r2SCAN+rVV10 run on lithium ozonide (Imm2) finished: calculated band gap = 0.0 eV
PBEsol run on La2MnGaO6 (R-3) finished: net magnetic moment = 0.4 μB/atom